Simulation summary

At the r2SCAN level, Zn2SO [No. 115] (remark: doubtful: it includes the strain energy of another functional's geometry) shows a ΔE_mix vs. F-43m ZnO and F-43m ZnS of 107.7 meV/atom.